Calculated properties

r2SCAN+rVV10 with dielectric-dependent hybrid r2SCAN band edges gives Si3Ge (110) [P-4m2] [diamond structure (100)] on a Ge (100) [Fd-3m] substrate, lattice match 2 (remark: not checked against measurements) a valence-band offset (film minus the substrate) of -0.60 eV and a conduction-band offset (film minus the substrate) of -0.41 eV. r2SCAN+rVV10 with dielectric-dependent hybrid r2SCAN band edges gives CdSe (110) [F-43m] on a CdS (110) [F-43m] substrate a valence-band offset (film minus the substrate) of 0.67 eV.